Relaxed structures from a DFT study of these cases:
- bulk wurtzite Zn0.67Mg0.33O; ordered alloy with zigzag chains of the rarer cation, stress-free
- bulk CsCl-type CoAl; stress-free
- a shorted capacitor of wurtzite Zn0.67Mg0.33O (0001) between Al-ended CoAl(001) electrodes; 8 cation planes thick, ordered alloy with zigzag chains of the rarer cation, CsCl-type CoAl strained to fit the film, single domain

They can include metastable forms, forms that only their symmetry keeps from distorting, and reference structures, such as a clean host or a free molecule. Many lattices were held, and may come from another functional. Learned potentials proposed many of the starting structures, and made any amorphous part.

A periodic stack of film and electrode (40 Al, 30 Co, 24 Mg, 72 O and 48 Zn atoms), relaxed in r2SCAN+rVV10 with its third lattice vector free:
214
Lattice="5.6074 0 0 -2.8037 14.5735 0 1.6057 6.5605 31.5705" pbc="T T T"
Zn 2.943 10.718 0.01
Mg 2.902 13.771 0.024
Zn -0.003 7.183 0.063
O 2.85 1.629 1.863
O 0.011 3.248 1.855
O 2.844 4.87 1.879
O 0.034 6.631 1.949
O 2.848 8.082 1.882
O 0.064 9.869 1.879
O 2.841 11.236 1.921
O 0.036 13.035 1.888
O 2.858 14.418 1.919
Zn 4.738 1.543 2.429
Zn 1.898 3.24 2.471
Mg 4.728 4.929 2.454
Zn 1.911 6.47 2.537
Zn -0.916 8.266 2.545
Mg -0.902 14.63 2.537
Mg 1.882 9.652 2.572
Zn -0.913 11.441 2.562
Zn 1.868 12.852 2.59
O 4.708 1.611 4.428
O 4.686 4.886 4.433
O 1.89 3.256 4.458
O 1.897 6.48 4.505
O -0.916 8.164 4.512
O 1.867 9.711 4.522
O -0.915 11.37 4.523
O 1.883 12.944 4.54
O -0.922 14.603 4.499
Zn 0.006 3.251 5.048
Zn 2.848 1.652 5.081
Mg 2.827 4.857 5.089
Zn 0.008 6.505 5.072
Zn 2.821 8.095 5.135
Zn 2.824 11.322 5.14
Zn 0.007 12.995 5.146
Mg 2.816 14.586 5.097
Mg 0.011 9.761 5.152
O 0.021 3.261 7.045
O 2.844 1.63 7.069
O 2.859 4.87 7.065
O 0.025 6.479 7.058
O 2.833 8.112 7.106
O 0.05 9.738 7.109
O 2.838 11.332 7.107
O 0.027 12.98 7.116
O 2.847 14.588 7.068
Zn 1.895 3.254 7.647
Zn 4.717 1.637 7.682
Mg 4.718 4.871 7.697
Zn 1.891 6.481 7.674
Zn 4.715 8.102 7.682
Mg 1.913 9.724 7.723
Zn -0.901 11.354 7.721
Zn 1.912 12.965 7.69
Mg -0.9 14.601 7.693
O 1.893 3.259 9.639
O 4.701 4.871 9.687
O 1.884 6.482 9.661
O 4.709 8.105 9.659
O 1.881 9.727 9.684
O -0.921 11.33 9.696
O 1.903 12.959 9.67
O -0.93 14.583 9.664
O 1.911 16.192 9.679
Mg 2.817 4.872 10.238
Zn 2.838 8.103 10.245
Zn 0.027 12.957 10.248
Zn 0.02 16.208 10.223
Zn 5.647 3.242 10.272
Zn 0.028 6.51 10.306
Mg 0.016 9.717 10.281
Zn 2.818 11.34 10.314
Mg 2.821 14.562 10.289
O 2.851 4.856 12.21
O 2.858 8.098 12.218
O 0.04 9.697 12.242
O 0.039 12.96 12.222
O 0.02 16.193 12.212
O 5.666 3.244 12.298
O 0.039 6.524 12.315
O 2.819 11.31 12.304
O 2.835 14.543 12.27
Mg 4.709 4.882 12.776
Zn 1.956 6.495 12.839
Zn -0.878 11.335 12.831
Mg -0.885 14.565 12.813
Zn 1.879 16.167 12.781
Zn 1.964 3.241 12.854
Zn 4.665 8.157 12.94
Mg 1.893 9.664 12.866
Zn 1.867 12.923 12.914
O 4.746 4.896 14.781
O 1.957 6.457 14.823
O 1.889 9.577 14.82
O 4.768 11.311 14.789
O -0.883 14.589 14.759
O 1.889 16.234 14.793
O 1.971 3.267 14.894
O 1.875 12.944 14.918
Zn 5.684 3.256 15.047
O 4.654 8.13 14.971
Zn 5.697 6.552 15.115
Zn 2.857 11.207 15.262
Mg 2.854 14.616 15.322
Mg 2.922 4.907 15.514
Mg 0.076 9.726 15.549
Zn 0.051 16.149 15.517
Zn -0.055 12.963 15.615
Zn 2.769 8.063 15.846
O 2.93 11.243 17.211
O 2.817 14.6 17.271
O 2.959 4.873 17.432
Mg 1.926 12.864 17.532
O -0.029 16.091 17.488
O 0.108 9.852 17.556
Zn 4.806 11.621 17.685
Zn -0.889 14.283 17.75
Zn 2.297 6.829 18.121
Zn 2.067 9.765 18.235
Mg -0.728 17.851 18.173
Mg 4.66 8.366 18.363
Zn 1.736 15.729 18.489
Zn 4.469 5.198 18.693
O 5.896 6.836 18.757
O 3.123 18.397 18.852
O 4.537 12.85 19.304
O 1.699 12.751 19.424
Al 3.134 12.732 20.52
Al 0.316 12.759 20.545
Al 6.046 6.856 20.59
Al 3.129 9.741 20.632
Al 3.192 18.483 20.643
Al 3.172 6.817 20.656
Al 0.422 9.808 20.82
Al 0.444 15.73 20.78
Al 3.106 15.652 20.791
Al 0.403 18.547 20.844
Co 4.59 8.299 22.014
Co 4.56 11.246 22.043
Co 1.75 5.419 22.102
Co 4.631 5.431 22.071
Co 1.777 8.289 22.103
Co 1.789 11.245 22.12
Co 4.586 14.226 22.073
Co -1.039 17.1 22.114
Co 1.77 14.193 22.165
Co 1.809 17.13 22.215
Al 3.188 6.867 23.497
Al 5.984 6.883 23.514
Al 0.373 9.794 23.515
Al 3.182 9.787 23.481
Al 0.365 12.708 23.477
Al 3.187 12.72 23.482
Al 0.381 15.636 23.55
Al 3.183 15.624 23.559
Al 0.38 18.568 23.554
Al 3.193 18.565 23.553
Co 1.781 5.433 24.94
Co 4.588 5.443 24.935
Co 1.784 8.34 24.912
Co 4.579 8.341 24.903
Co 1.777 11.258 24.914
Co 4.576 11.256 24.904
Co 1.776 14.16 24.944
Co 4.587 14.164 24.923
Co -1.021 17.091 24.942
Co 1.785 17.098 24.962
Al 3.181 6.888 26.316
Al 5.986 6.894 26.32
Al 3.177 9.804 26.303
Al 5.982 9.802 26.31
Al 0.373 12.704 26.313
Al 3.181 12.71 26.309
Al 0.384 15.629 26.332
Al 3.184 15.626 26.332
Al 3.186 18.549 26.34
Al 0.384 18.55 26.337
Co 1.786 8.344 27.734
Co 4.573 8.345 27.745
Co 1.777 11.255 27.742
Co 4.565 11.25 27.76
Co 1.78 14.166 27.753
Co 4.586 14.175 27.751
Co 1.792 17.088 27.786
Co 4.602 17.09 27.765
Co -1.022 20.006 27.769
Co 1.777 20.006 27.755
Al 3.169 6.879 29.114
Al 5.975 6.924 29.107
Al 3.169 9.795 29.124
Al 5.991 9.785 29.1
Al 0.349 12.666 29.114
Al 3.143 12.756 29.095
Al 0.417 15.572 29.123
Al 3.221 15.664 29.11
Al 0.382 18.522 29.12
Al 3.189 18.587 29.123
O 3.216 6.775 30.904
O 5.865 6.865 30.893
O 3.281 9.806 30.932
O 5.766 12.664 30.897
O 3.165 12.892 30.892
O 0.532 15.458 30.942
O 3.336 15.847 30.919
O 0.411 18.424 30.95
O 3.185 18.655 30.953
Zn 4.561 8.316 31.453
Zn 1.336 9.703 31.475
Mg 4.354 11.388 31.49
Zn 4.52 14.299 31.496
Mg 1.766 16.948 31.506
Zn 1.737 19.962 31.505
